Relaxed structures from a DFT study of these cases:
- a Si vacancy with added H near the interface of HfSiO4 on Si(001)
- a Si vacancy near the interface of HfSiO4 on Si(001)

They can include metastable forms and reference structures, such as a clean host or a free molecule. Learned potentials proposed many of the starting structures, and made any amorphous part.

A periodic cell (H5Hf19O88Si122, charge +1), relaxed in r2SCAN:
234
Lattice="10.8885 0 0 0 10.8885 0 -1.2979 0.0441 32.6726" pbc="T T T"
O 9.201 1.362 0.137
O 1.158 3.878 0.057
O 3.549 6.754 0.074
Si 0.223 5.179 0.439
Si 4.79 5.72 0.437
Si 5.597 10.19 0.459
Si 8.07 2.446 0.621
Si 7.391 8.581 0.618
Si 10.315 0.285 0.671
Si 2.232 2.823 0.737
Si 2.52 7.877 0.725
Si 9.294 4.124 1.722
Si 6.446 1.182 1.762
Si 6.412 6.808 1.794
Si 3.802 4.084 1.89
Si 3.813 9.463 1.866
Si 9.153 9.501 1.863
Si 0.998 1.348 2.037
Si 1.069 6.67 2.055
Si 5.136 2.612 3.14
Si 7.838 5.411 3.08
Si 10.506 8.099 3.211
Si 2.414 10.813 3.223
Si 10.529 2.773 3.28
Si 5.086 8.07 3.285
Si 7.814 10.839 3.265
Si 2.457 5.351 3.374
Si 6.509 4.005 4.487
Si 3.753 1.308 4.567
Si 9.175 1.345 4.592
Si 9.137 6.741 4.552
Si 1.024 9.449 4.559
Si 6.458 9.454 4.612
Si 1.032 4.023 4.674
Si 3.781 6.737 4.694
Si 7.811 2.676 5.938
Si 5.158 5.319 5.948
Si 10.515 5.405 5.939
Si 5.085 10.823 5.941
Si 10.549 10.832 5.914
Si 2.382 2.621 5.975
Si 2.371 8.112 5.959
Si 7.81 8.082 5.96
Si 1.011 1.265 7.329
Si 6.456 1.289 7.283
Si 3.764 3.973 7.314
Si 9.175 4.024 7.304
Si 1.006 6.749 7.282
Si 6.465 6.713 7.334
Si 3.724 9.472 7.326
Si 9.189 9.462 7.287
Si 2.375 5.377 8.61
Si -0.321 8.109 8.639
Si 7.797 10.806 8.642
Si 5.09 2.578 8.681
Si 10.518 2.64 8.659
Si 7.819 5.348 8.689
Si 5.081 8.091 8.675
Si 2.349 10.795 8.711
Si 9.134 1.277 10.016
Si 1.034 4.016 9.972
Si 6.434 3.958 10.014
Si 3.683 6.737 10.015
Si 9.215 6.753 9.973
Si 6.451 9.449 10.044
Si 3.76 1.198 10.085
Si 0.995 9.432 10.078
Si 2.378 2.643 11.322
Si -0.355 5.35 11.318
Si 5.059 5.352 11.303
Si 7.877 8.099 11.331
Si 7.743 2.581 11.405
Si -0.421 10.796 11.381
Si 2.358 8.067 11.457
Si 5.066 10.686 11.524
Si 6.56 6.616 12.549
Si 1.008 1.286 12.622
Si 9.166 3.988 12.635
Si 3.77 3.994 12.727
Si 6.365 1.254 12.845
Si 0.915 6.757 12.774
Si 9.108 9.475 12.81
Si 3.699 9.303 12.978
H 5.805 7.529 13.447
Si -0.379 2.615 13.913
Si 2.123 5.126 13.88
Si 7.799 5.295 13.994
Si 2.313 10.871 14.026
Si 5.042 2.686 14.216
Si -0.435 8.115 14.179
Si 7.664 10.757 14.228
Si 4.481 8.207 15.07
Si 9.064 1.415 15.295
Si 0.864 3.978 15.412
Si 8.901 6.814 15.395
Si 0.965 9.576 15.41
Si 3.542 1.373 15.491
Si 6.376 4.16 15.519
Si 6.325 9.541 15.866
Si 5.337 6.205 16.233
Si 10.194 5.292 16.539
Si -0.342 0.196 16.589
Si 2.768 8.771 16.727
Si 8.124 2.985 16.802
Si 1.875 2.41 16.857
Si 7.186 7.569 16.937
Si 4.786 0.054 16.957
O 0.754 1.253 17.245
O 9.182 4.181 17.184
H 4.337 5.978 17.316
O 0.139 6.074 17.657
O 3.642 9.903 17.731
H 9.804 10.364 17.653
O 2.129 7.855 17.878
O 8.07 2.077 18.12
O 5.292 1.044 18.159
O 2.245 2.961 18.325
O 7.587 7.458 18.513
Hf 0.676 7.209 19.123
Si 4.822 1.193 19.693
O 9.996 8.594 19.699
O -0.278 0.538 19.796
O 3.204 0.854 19.78
Hf 8.87 1.792 19.942
O 4.154 7.857 19.948
O 9.841 5.945 20.03
O 1.382 9.343 19.994
Hf 3.343 9.617 20.028
Hf 1.561 2.245 20.088
O -0.108 3.34 20.182
O 4.424 5.189 20.219
O 1.98 6.318 20.231
O 7.565 0.439 20.304
O 5.185 2.618 20.314
Hf 8.316 7.332 20.371
Si -0.13 9.9 20.377
O 8.338 3.69 20.458
O 5.255 10.681 20.494
Si 3.546 6.501 20.633
Si 9.716 4.464 20.746
Si 4.313 3.802 21.043
O 2.762 3.374 21.101
O 7.663 9.052 21.277
Si 6.687 10.424 21.446
O 7.12 6.281 21.675
O 1.42 1.089 21.94
O -0.397 9.909 21.969
O 9.364 1.669 22.087
O 3.166 9.875 22.085
O 3.634 6.747 22.209
O 9.941 4.789 22.328
O 9.342 7.442 22.368
O 4.936 4.036 22.547
O 5.755 9.287 22.565
O 6.952 0.615 22.667
Si 2.697 0.424 22.765
O 3.881 1.465 22.914
Si 8.069 1.707 23.126
Si 9.703 6.113 23.241
Hf 7.386 8.053 23.188
Hf -0.147 0.395 23.288
O 7.385 3.151 23.378
Hf 6.631 5.09 23.364
Hf 4.186 8.239 23.358
O 5.76 7.009 23.895
O 2.14 8.031 24.042
O 1.88 0.1 24.136
O 8.296 6.005 24.093
Hf 4.629 2.766 24.227
O 0.1 6.228 24.182
O 8.961 1.025 24.342
O 7.847 9.212 24.644
Si 1.392 6.856 24.896
O -0.202 10.021 24.921
O 5.689 1.339 25.016
O 5.685 4.436 25.19
O 2.483 5.696 25.229
O 4.01 9.282 25.181
O 3.053 3.152 25.34
Hf 1.784 9.467 25.734
Hf 8.907 10.35 25.795
Si 2.55 4.417 26.223
O 1.005 7.714 26.213
Si 5.938 1.126 26.577
Si 4.562 9.307 26.709
O 7.478 0.711 26.901
O 1.087 4.292 26.935
O -1.028 1.187 26.95
O 5.671 8.183 27.072
O 5.101 10.762 27.107
Hf 5.737 4.452 27.244
O 1.21 10.624 27.236
O 5.647 2.523 27.3
O 8.999 9.18 27.39
O 3.603 4.628 27.466
O 3.188 9.13 27.531
Si 0.225 0.784 27.832
O 7.649 4.726 27.765
O 1.157 2.019 28.398
Si 5.816 7.667 28.631
Hf 8.421 1.103 28.676
O 5.201 6.161 28.661
Hf 0.617 4.094 28.782
O 9.587 3.202 28.902
Si 8.492 8.893 28.89
Si 8.664 4.593 29.016
O 7.403 7.682 28.995
O 3.564 0.847 29.082
O -0.908 5.606 29.075
O -0.579 0.31 29.191
O 5.27 3.821 29.543
O 7.855 10.268 29.45
Si 2.329 1.695 29.586
O 1.632 5.715 29.644
O 4.925 8.587 29.596
Hf 3.688 5.047 29.703
Hf 3.35 9.776 29.67
O 7.177 2.068 29.78
O -1.07 8.504 29.809
O 2.422 3.308 29.905
O 1.621 8.759 29.933
Si 6.554 3.388 30.435
O 7.74 4.532 30.359
Hf 0.182 7.004 30.401
O 1.587 0.656 30.6
Hf 0.202 10.087 30.735
O 3.973 5.356 31.601
O 3.819 10.227 31.584
O -0.949 6.072 31.725
H 6.507 8.216 31.921
O 6.093 3.154 31.959
O -1.061 10.755 32.033
O 0.393 8.406 32.064
H 1.638 2.16 32.322

A periodic cell (H5Hf19O88Si122, charge +1), relaxed in r2SCAN:
234
Lattice="10.8885 0 0 0 10.8885 0 -1.2979 0.0441 32.6726" pbc="T T T"
O 1.179 3.922 0.047
O 9.219 1.414 0.128
O 3.572 6.8 0.062
Si 0.231 5.215 0.429
Si 4.807 5.76 0.419
Si 5.609 10.235 0.427
Si 8.081 2.489 0.614
Si 7.41 8.635 0.599
Si 10.328 0.334 0.667
Si 2.255 2.87 0.725
Si 2.532 7.914 0.708
Si 6.456 1.226 1.743
Si 9.306 4.173 1.705
Si 6.427 6.863 1.775
Si 3.82 9.521 1.83
Si 3.82 4.137 1.88
Si 9.165 9.554 1.856
Si 1.015 1.402 2.024
Si 1.081 6.714 2.038
Si 5.162 2.669 3.124
Si 7.862 5.474 3.06
Si 10.531 8.158 3.195
Si 2.439 10.87 3.203
Si 7.827 0.009 3.252
Si 10.55 2.836 3.263
Si 5.095 8.14 3.254
Si 2.48 5.415 3.359
Si 3.776 1.37 4.548
Si 6.534 4.072 4.465
Si 9.161 6.802 4.535
Si 1.05 9.511 4.54
Si 9.193 1.41 4.568
Si 6.466 9.519 4.592
Si 1.052 4.089 4.654
Si 3.792 6.819 4.67
Si 5.109 0.008 5.932
Si 10.579 0.019 5.882
Si 2.409 2.693 5.948
Si 7.844 2.752 5.923
Si 5.188 5.415 5.905
Si 10.544 5.473 5.929
Si 7.827 8.15 5.928
Si 2.388 8.184 5.959
Si 9.207 9.538 7.233
Si 1.034 1.345 7.3
Si 6.487 1.374 7.269
Si 3.787 4.084 7.253
Si 9.213 4.09 7.298
Si 1.016 6.818 7.29
Si 6.501 6.777 7.312
Si 3.747 9.55 7.315
Si 5.127 2.737 8.62
Si 2.401 5.437 8.602
Si 5.118 8.155 8.645
Si 10.54 8.191 8.621
Si 7.855 10.888 8.607
Si -0.323 2.719 8.664
Si 7.864 5.431 8.69
Si 2.38 10.898 8.684
Si 9.183 1.345 10.008
Si 3.771 1.412 9.981
Si 6.508 4.037 10.023
Si 1.071 4.087 9.999
Si 3.728 6.799 9.984
Si 9.239 6.801 10.015
Si 0.986 9.522 10.002
Si 6.5 9.528 9.978
Si 5.14 0.046 11.292
Si 5.072 5.413 11.344
Si 2.331 8.145 11.333
Si 7.815 2.653 11.425
Si 2.451 2.766 11.384
Si -0.269 5.458 11.376
Si 7.862 8.19 11.381
Si -0.369 10.869 11.381
Si 6.646 6.587 12.549
Si 3.74 9.563 12.537
Si 1.075 1.342 12.63
Si 9.242 4.058 12.65
Si 6.43 1.284 12.822
Si 3.807 4.108 12.826
Si 1.071 6.794 12.806
Si 9.181 9.515 12.81
H 4.662 8.652 13.275
Si -0.237 2.716 13.975
Si 2.437 10.87 14.005
Si 7.848 5.341 14.093
Si 5.123 2.696 14.213
Si 2.612 5.629 14.192
Si -0.342 8.132 14.152
Si 7.663 10.689 14.204
Si 9.216 1.31 15.245
Si 1.142 4.098 15.385
Si 1.148 9.495 15.39
Si 3.654 1.342 15.497
Si 9.084 6.791 15.451
Si 4.201 7.149 15.537
Si 6.577 3.982 15.575
Si 6.236 9.191 15.726
Si -0.165 0.13 16.553
Si -0.483 5.249 16.566
Si 5.644 5.774 16.749
Si 8.354 2.863 16.769
Si 2.76 8.524 16.849
Si 1.984 2.43 16.858
Si 4.84 10.76 16.873
Si 7.322 7.417 16.964
O 9.401 4.083 17.138
O 0.822 1.287 17.214
O 3.726 9.715 17.625
H 9.994 10.287 17.618
O 0.27 6.101 17.709
O 5.356 0.804 18.121
O 8.207 1.994 18.104
H 5.108 5.386 18.077
O 2.082 8.064 18.245
O 2.324 2.917 18.358
O 7.653 7.496 18.554
Hf 0.591 7.124 19.321
Si 4.799 1.003 19.632
O 3.167 0.665 19.671
O -0.3 0.443 19.827
O 9.933 8.538 19.785
Hf 3.226 9.427 19.943
Hf 8.849 1.7 19.971
Hf 1.537 2.111 20.049
O 9.818 5.864 20.054
O 4.157 7.725 20.083
O 5.121 2.454 20.237
O -0.104 3.256 20.193
O 7.519 0.367 20.316
O 4.366 5.05 20.26
O 1.953 6.224 20.347
O 1.293 9.222 20.281
Hf 8.267 7.273 20.429
O 8.327 3.614 20.45
Si -0.211 9.832 20.495
O 5.214 10.531 20.489
Si 3.527 6.363 20.744
Si 9.708 4.368 20.763
Si 4.282 3.627 21.026
O 2.734 3.195 21.113
O 7.619 8.981 21.313
Si 6.633 10.351 21.468
O 7.059 6.211 21.695
O 1.397 0.952 21.908
O 9.342 1.637 22.108
O 3.168 9.755 22.068
O -0.58 9.887 22.063
O 9.926 4.707 22.341
O 3.637 6.569 22.322
O 9.306 7.351 22.39
O 4.93 3.875 22.52
O 5.737 9.233 22.621
Si 2.676 0.293 22.737
O 6.918 0.57 22.668
O 3.847 1.348 22.92
Si 8.035 1.661 23.134
Hf 7.349 7.994 23.237
Hf -0.174 0.373 23.329
Si 9.662 6.021 23.265
O 7.372 3.109 23.387
Hf 6.569 5.023 23.371
Hf 4.142 8.175 23.354
O 5.737 6.958 23.935
O 2.089 7.981 24.035
O 8.252 5.908 24.104
O 1.858 10.896 24.12
Hf 4.566 2.674 24.218
O 0.059 6.158 24.206
O 8.922 0.985 24.358
O 7.825 9.154 24.683
Si 1.356 6.804 24.899
O 5.67 1.294 25.024
O -0.229 9.999 24.961
O 5.619 4.366 25.181
O 2.461 5.653 25.222
O 3.978 9.213 25.175
O 2.998 3.095 25.338
Hf 1.75 9.419 25.741
Hf 8.871 10.318 25.814
Si 2.521 4.375 26.215
O 0.976 7.663 26.218
Si 5.911 1.088 26.587
Si 4.538 9.261 26.699
O 7.451 0.679 26.919
O -1.052 1.169 26.95
O 1.057 4.272 26.93
O 5.657 8.152 27.07
O 5.071 10.719 27.099
Hf 5.706 4.411 27.23
O 1.199 10.608 27.236
O 5.621 2.483 27.312
O 8.976 9.158 27.41
O 3.578 4.591 27.457
O 3.164 9.09 27.526
O 7.622 4.708 27.742
Si 0.208 0.769 27.824
O 1.134 2.009 28.391
O 5.179 6.136 28.648
Si 5.796 7.641 28.629
Hf 8.404 1.096 28.682
Hf 0.595 4.085 28.777
O 9.565 3.199 28.892
Si 8.464 8.884 28.909
Si 8.643 4.593 28.992
O 7.379 7.669 29.011
O 3.539 0.838 29.056
O -0.926 5.605 29.056
O -0.595 0.302 29.188
O 5.248 3.803 29.536
O 7.834 10.263 29.466
Si 2.312 1.688 29.574
O 1.615 5.709 29.633
O 4.9 8.56 29.591
Hf 3.669 5.037 29.691
Hf 3.338 9.768 29.65
O 7.168 2.067 29.791
O -1.091 8.504 29.82
O 2.404 3.3 29.897
O 1.606 8.759 29.92
O 7.719 4.544 30.336
Si 6.541 3.395 30.425
Hf 0.171 7.01 30.381
O 1.576 0.657 30.6
Hf 0.191 10.092 30.732
O 3.971 5.375 31.584
O 3.832 10.252 31.554
O -0.963 6.095 31.708
H 6.534 8.27 31.905
O 6.089 3.186 31.956
O -1.055 10.782 32.034
O 0.387 8.417 32.051
H 1.663 2.203 32.314

A periodic cell (H5Hf19O88Si122, net moment 1 μB), relaxed in r2SCAN:
234
Lattice="10.8885 0 0 0 10.8885 0 -1.2979 0.0441 32.6726" pbc="T T T"
O 9.229 1.379 0.125
O 1.185 3.889 0.054
O 3.573 6.767 0.065
Si 0.241 5.184 0.442
Si 4.812 5.73 0.43
Si 5.616 10.198 0.447
Si 8.094 2.456 0.619
Si 7.412 8.592 0.62
Si 10.338 0.3 0.673
Si 2.258 2.833 0.735
Si 2.538 7.885 0.717
Si 9.317 4.132 1.724
Si 6.472 1.19 1.755
Si 6.432 6.816 1.795
Si 3.831 4.094 1.883
Si 3.832 9.473 1.857
Si 9.178 9.515 1.862
Si 1.024 1.36 2.038
Si 1.091 6.681 2.049
Si 5.172 2.627 3.138
Si 7.868 5.426 3.083
Si 10.537 8.117 3.21
Si 2.444 10.826 3.225
Si 10.561 2.788 3.285
Si 5.102 8.081 3.285
Si 7.843 10.855 3.265
Si 2.489 5.368 3.364
Si 6.542 4.02 4.493
Si 3.791 1.321 4.565
Si 9.208 1.361 4.598
Si 9.172 6.758 4.553
Si 1.057 9.462 4.565
Si 6.488 9.465 4.603
Si 1.07 4.044 4.671
Si 3.796 6.747 4.702
Si 7.852 2.698 5.95
Si 10.559 5.427 5.941
Si 5.127 10.834 5.938
Si 10.589 10.852 5.921
Si 2.427 2.644 5.969
Si 5.191 5.343 5.951
Si 2.389 8.121 5.982
Si 7.843 8.103 5.957
Si 1.062 1.293 7.326
Si 6.501 1.294 7.286
Si 3.808 3.988 7.319
Si 9.225 4.053 7.31
Si 6.504 6.733 7.333
Si 1.011 6.768 7.327
Si 3.769 9.48 7.321
Si 9.221 9.482 7.289
Si 2.416 5.388 8.62
Si 5.15 2.591 8.682
Si -0.31 2.672 8.664
Si 7.873 5.391 8.69
Si -0.344 8.132 8.691
Si 5.13 8.11 8.682
Si 2.416 10.823 8.694
Si 7.852 10.826 8.66
Si 9.204 1.304 10.02
Si 1.079 4.038 9.997
Si 6.524 3.968 9.992
Si 3.746 6.737 10.012
Si 1.037 9.479 10.043
Si 3.816 1.22 10.084
Si 9.167 6.796 10.073
Si 6.499 9.473 10.063
Si 2.465 2.658 11.329
Si 5.133 5.319 11.279
Si -0.3 5.426 11.326
Si 7.843 2.627 11.415
Si 2.387 8.103 11.394
Si -0.336 10.839 11.386
Si 7.775 8.116 11.496
Si 5.145 10.723 11.539
Si 1.111 1.308 12.647
Si 9.263 4.048 12.65
Si 3.813 4.01 12.697
Si 1.018 6.758 12.74
Si 6.333 6.653 12.752
Si 9.195 9.521 12.809
Si 6.472 1.308 12.863
Si 3.77 9.266 12.918
Si -0.093 2.837 13.941
Si 7.852 5.362 13.99
Si 2.632 5.576 13.976
Si 2.456 10.865 14.043
Si -0.31 8.156 14.14
Si 7.946 0.074 14.227
Si 5.154 2.766 14.216
Si 4.459 7.227 14.269
H 5.829 9.105 14.85
Si 9.36 1.6 15.267
Si 1.215 4.212 15.391
Si 9.053 6.84 15.365
Si 1.084 9.598 15.425
Si 3.675 1.406 15.484
Si 6.534 4.203 15.571
Si 6.724 9.755 15.881
Si 5.51 6.301 16.227
Si -0.454 5.401 16.528
Si -0.157 0.3 16.607
Si 8.359 3.094 16.795
Si 2.819 8.655 16.829
Si 4.953 0.057 16.887
Si 2.048 2.526 16.87
Si 7.357 7.655 16.862
O 9.449 4.266 17.206
O 0.913 1.364 17.326
H 4.529 6.16 17.346
O 0.306 6.33 17.622
O 3.896 9.791 17.583
H 9.939 10.489 17.645
O 8.222 2.153 18.09
O 5.347 1.021 18.151
O 2.147 8.291 18.283
O 2.403 3.033 18.366
O 7.629 7.487 18.471
Hf 0.606 7.263 19.282
O 3.157 0.738 19.672
Si 4.782 1.11 19.654
O 9.913 8.64 19.746
O -0.3 0.533 19.83
Hf 8.853 1.803 19.948
Hf 3.22 9.499 19.889
Hf 1.537 2.186 19.994
O 9.848 5.958 19.996
O -0.107 3.333 20.135
O 4.186 7.823 20.107
O 4.365 5.131 20.238
O 7.536 0.449 20.283
O 5.108 2.536 20.305
O 1.971 6.328 20.275
Hf 8.255 7.332 20.346
O 1.276 9.294 20.31
O 8.336 3.719 20.438
Si -0.226 9.918 20.488
O 5.218 10.616 20.46
Si 9.731 4.464 20.71
Si 3.533 6.449 20.715
Si 4.247 3.724 21.031
O 2.702 3.282 21.1
O 7.601 9.037 21.237
Si 6.641 10.421 21.418
O 7.065 6.277 21.649
O 1.393 1.03 21.897
O 9.34 1.73 22.1
O 3.174 9.831 22.05
O -0.616 9.972 22.052
O 9.969 4.796 22.287
O 3.606 6.635 22.301
O 9.304 7.423 22.335
O 4.892 3.983 22.527
O 6.932 0.617 22.637
O 5.747 9.3 22.585
Si 2.676 0.367 22.716
O 3.847 1.425 22.909
Si 8.028 1.721 23.116
Si 9.671 6.099 23.214
Hf 7.35 8.061 23.171
Hf -0.173 0.453 23.31
Hf 6.564 5.102 23.334
Hf 4.135 8.251 23.305
O 7.324 3.154 23.366
O 5.741 7.019 23.88
O 2.092 8.036 24.018
O 1.865 0.07 24.103
O 8.262 5.961 24.05
Hf 4.603 2.733 24.201
O 0.053 6.236 24.175
O 8.914 1.044 24.345
O 7.848 9.189 24.644
Si 1.355 6.86 24.879
O -0.221 10.066 24.941
O 5.688 1.328 25.004
O 5.644 4.433 25.177
O 2.442 5.698 25.217
O 3.989 9.247 25.155
O 3.031 3.151 25.321
Hf 1.76 9.471 25.714
Hf 8.876 10.358 25.786
Si 2.533 4.417 26.205
O 0.973 7.721 26.196
Si 5.919 1.119 26.568
Si 4.545 9.285 26.682
O 7.459 0.715 26.909
O 1.073 4.284 26.928
O -1.04 1.192 26.951
O 5.659 8.168 27.052
O 5.087 10.742 27.076
Hf 5.718 4.443 27.217
O 1.214 10.635 27.226
O 5.611 2.514 27.288
O 3.589 4.632 27.448
O 8.987 9.196 27.389
O 3.175 9.12 27.513
O 7.636 4.712 27.742
Si 0.217 0.782 27.824
O 1.146 2.019 28.395
O 5.199 6.152 28.647
Si 5.81 7.66 28.612
Hf 8.416 1.101 28.676
Hf 0.608 4.092 28.775
O 9.577 3.201 28.895
Si 8.485 8.897 28.887
Si 8.653 4.592 28.994
O 7.397 7.683 28.977
O 3.561 0.849 29.063
O -0.919 5.605 29.056
O -0.581 0.304 29.185
O 5.257 3.812 29.541
O 7.848 10.267 29.458
Si 2.328 1.694 29.574
O 1.624 5.712 29.636
O 4.92 8.58 29.577
Hf 3.685 5.046 29.694
Hf 3.352 9.777 29.658
O 7.17 2.072 29.771
O -1.076 8.502 29.803
O 2.418 3.307 29.895
O 1.624 8.761 29.919
O 7.728 4.542 30.337
Si 6.548 3.393 30.427
Hf 0.176 7.002 30.394
O 1.592 0.651 30.589
Hf 0.206 10.085 30.728
O 3.981 5.366 31.586
O 3.836 10.23 31.568
O -0.945 6.067 31.715
H 6.529 8.224 31.923
O 6.108 3.162 31.957
O -1.041 10.761 32.033
O 0.402 8.402 32.051
H 1.658 2.169 32.316

A periodic cell (H5Hf19O88Si122, charge +3), relaxed in r2SCAN:
234
Lattice="10.8885 0 0 0 10.8885 0 -1.2979 0.0441 32.6726" pbc="T T T"
O 1.183 3.925 0.071
O 3.573 6.805 0.088
O 9.22 1.421 0.161
Si 0.24 5.218 0.451
Si 4.811 5.768 0.45
Si 5.62 10.242 0.482
Si 8.083 2.499 0.635
Si 7.418 8.637 0.625
Si 10.33 0.341 0.692
Si 2.257 2.868 0.742
Si 2.54 7.92 0.741
Si 9.314 4.179 1.737
Si 6.465 1.235 1.78
Si 6.436 6.866 1.8
Si 3.825 4.136 1.902
Si 3.831 9.516 1.877
Si 9.172 9.553 1.879
Si 1.025 1.404 2.051
Si 1.088 6.716 2.072
Si 5.161 2.668 3.145
Si 7.861 5.473 3.082
Si 10.53 8.153 3.213
Si 2.44 10.866 3.227
Si 7.84 0.011 3.272
Si 10.55 2.829 3.283
Si 5.108 8.13 3.289
Si 2.474 5.394 3.381
Si 6.536 4.067 4.484
Si 3.779 1.368 4.566
Si 9.197 1.405 4.596
Si 9.163 6.799 4.554
Si 1.047 9.508 4.555
Si 6.481 9.517 4.613
Si 1.055 4.078 4.684
Si 3.799 6.802 4.695
Si 7.838 2.742 5.933
Si 5.182 5.379 5.932
Si 10.538 5.465 5.938
Si 7.835 8.145 5.949
Si 5.115 10.892 5.939
Si 10.576 10.892 5.901
Si 2.411 2.677 5.969
Si 2.38 8.172 5.958
Si 1.037 1.324 7.31
Si 6.484 1.367 7.28
Si 3.79 4.045 7.294
Si 9.199 4.089 7.298
Si 1.024 6.808 7.288
Si 6.488 6.781 7.315
Si 3.753 9.535 7.303
Si 9.22 9.525 7.266
Si -0.337 2.704 8.635
Si 2.409 5.438 8.597
Si 5.098 8.149 8.646
Si -0.324 8.164 8.638
Si 7.837 10.871 8.61
Si 5.126 2.679 8.669
Si 7.842 5.418 8.672
Si 2.38 10.862 8.68
Si 1.057 4.086 9.947
Si 3.777 1.303 10.031
Si 9.172 1.343 9.983
Si 6.461 4.068 10.023
Si 3.728 6.787 10.001
Si 9.204 6.816 9.99
Si 1.034 9.487 10.031
Si 6.479 9.517 9.982
Si 2.42 2.741 11.296
Si -0.328 5.415 11.296
Si 7.827 8.159 11.335
Si -0.362 10.858 11.323
Si 7.794 2.669 11.361
Si 5.103 5.458 11.359
Si 2.373 8.106 11.408
Si 5.114 10.795 11.411
Si 1.067 1.347 12.564
Si 9.216 4.046 12.624
Si 3.766 4.096 12.729
Si 6.511 6.782 12.706
Si 9.146 9.529 12.707
Si 6.392 1.352 12.762
Si 0.983 6.75 12.754
Si 3.795 9.37 12.81
Si 2.449 0.047 13.919
Si -0.296 2.676 13.896
Si 2.282 5.305 14.034
Si 7.834 5.341 13.997
Si -0.448 8.108 14.059
Si 7.792 10.899 14.079
Si 5.075 2.763 14.155
Si 5.203 7.967 14.291
Si 0.94 9.658 15.111
Si 9.139 1.476 15.254
Si 3.588 1.454 15.436
Si 0.965 3.979 15.4
Si 9.052 6.766 15.413
Si 6.414 4.172 15.514
Si 6.332 9.689 15.479
Si 5.329 6.278 16.082
Si -0.295 0.188 16.515
Si -0.59 5.203 16.581
H 7.146 8.933 16.654
Si 8.157 2.956 16.832
Si 2.301 8.943 16.797
Si 4.74 10.884 16.791
Si 1.92 2.392 16.866
Si 7.318 7.27 16.98
H 4.227 6.257 17.081
O 0.815 1.195 17.194
O 9.182 4.176 17.193
O 3.623 9.724 17.288
H 9.925 10.259 17.558
O 0.23 5.862 17.781
O 1.623 8.071 17.878
O 8.126 2.016 18.13
O 5.236 0.75 18.153
O 2.313 2.807 18.371
O 7.626 7.263 18.551
Hf 0.578 7.035 19.267
O 4.071 7.772 19.366
Si 4.747 0.995 19.684
O -0.197 0.421 19.84
O 3.157 0.555 19.826
O 10.017 8.521 19.793
Hf 8.911 1.68 19.973
Hf 1.577 2.098 20.129
O 9.843 5.838 20.115
O 2.066 6.171 20.142
O 5.087 2.47 20.244
O -0.082 3.231 20.238
O 7.596 0.339 20.332
O 4.497 5.16 20.303
Si 3.633 6.531 20.335
O 1.454 9.179 20.264
O 8.355 3.573 20.494
Hf 8.322 7.253 20.466
Hf 3.425 9.345 20.467
Si -0.061 9.797 20.49
O 5.272 10.561 20.572
Si 9.728 4.337 20.821
Si 4.318 3.706 21.042
O 2.764 3.301 21.085
O 7.648 8.967 21.334
Si 6.716 10.373 21.508
O 7.127 6.202 21.703
O 3.69 7.462 21.7
O 1.417 1.051 22.035
O 9.378 1.611 22.116
O -0.42 9.864 22.061
O 9.929 4.704 22.397
O 9.346 7.363 22.403
O 3.216 9.923 22.403
O 4.957 3.962 22.543
O 6.958 0.601 22.688
O 5.794 9.278 22.681
Si 2.68 0.486 22.943
O 3.854 1.534 22.979
Si 8.089 1.665 23.157
Si 9.701 6.044 23.299
Hf 7.382 7.985 23.256
Hf -0.155 0.357 23.373
O 7.428 3.115 23.417
Hf 6.645 4.998 23.392
Hf 4.209 8.267 23.493
O 5.686 6.924 23.855
O 8.28 5.971 24.135
O 2.193 7.94 24.072
O 0.105 6.191 24.221
O 1.841 0.182 24.301
Hf 4.63 2.763 24.32
O 8.957 0.98 24.382
O 7.852 9.144 24.695
Si 1.404 6.807 24.944
O -0.212 9.959 24.983
O 5.675 1.296 25.051
O 5.691 4.431 25.206
O 2.493 5.637 25.241
O 3.996 9.333 25.249
O 3.048 3.106 25.424
Hf 1.767 9.451 25.824
Hf 8.895 10.309 25.854
Si 2.545 4.388 26.278
O 1.022 7.672 26.252
Si 5.939 1.118 26.618
Si 4.554 9.33 26.782
O 7.475 0.69 26.93
O -1.034 1.165 26.971
O 1.077 4.301 26.974
O 5.666 8.2 27.11
O 5.092 10.778 27.186
O 5.666 2.535 27.304
Hf 5.741 4.465 27.296
O 1.174 10.579 27.32
O 8.991 9.15 27.437
O 3.604 4.631 27.504
O 3.171 9.128 27.578
O 7.648 4.755 27.791
Si 0.212 0.787 27.874
O 1.157 2.022 28.412
Hf 8.409 1.116 28.71
O 5.189 6.177 28.687
Si 5.808 7.68 28.674
Hf 0.611 4.102 28.822
O 9.58 3.219 28.919
Si 8.479 8.896 28.943
Si 8.668 4.617 29.04
O 7.39 7.688 29.05
O 3.565 0.861 29.104
O -0.901 5.624 29.104
O -0.597 0.346 29.239
O 5.279 3.841 29.546
O 7.845 10.28 29.48
Si 2.33 1.706 29.605
O 4.914 8.605 29.63
Hf 3.68 5.062 29.73
O 1.637 5.728 29.671
Hf 3.344 9.8 29.719
O 7.171 2.084 29.813
O 2.417 3.318 29.929
O -1.074 8.526 29.852
O 1.617 8.768 29.969
O 7.744 4.555 30.382
Hf 0.197 7.033 30.42
Si 6.556 3.415 30.454
O 1.594 0.661 30.619
Hf 0.196 10.107 30.765
O 3.988 5.382 31.622
O 3.832 10.269 31.614
O -0.945 6.117 31.747
H 6.531 8.279 31.925
O 6.09 3.197 31.98
O 0.391 8.441 32.096
O -1.051 10.799 32.062
H 1.667 2.207 32.33
